DFT results

compound, system, method, remark, result
gaseous Mg(NH2)(NHtBu), name: amido(tert-butylamido)magnesium, ωB97M-V//ωB97X-D3(BJ), -, change in cation energy upon geometry optimization from the neutral structure -0.26 eV
"the aqueous conversion of [Mg(SO4)(OH)(H2O)4]⁻ (octahedral, singlet, ligand bound by 1 sulfuryl O) to [Mg(SO4)(OH)(H2O)3]⁻ (trigonal bipyramidal, singlet, ligand bound by 1 sulfuryl O)", "balanced by liquid water; ligand, in any protonation state: sulfate", PBE0-D3(BJ)/SMD//B3LYP-D4 with no outer waters, not checked against measurements, standard Gibbs energy change at 25 °C -4.2 kJ mol⁻¹